When AgAsO2 (space group C2) (T/K = 300) is calculated with r2SCAN, the ω at 50% κph accumulation (100 nm grains) is 38 cm^-1 and the ω at 90% κph accumulation (100 nm grains) is 522 cm^-1.

When DySCl (space group P21/c) (at 600 K) is calculated with r2SCAN, the ω at 50% κph accumulation (100 nm grains) is 54 cm^-1 and the ω at 90% κph accumulation (100 nm grains) is 232 cm^-1.